K₂H₂S (No. 15) was studied in WC, where its volume equals 20 Å³/atom.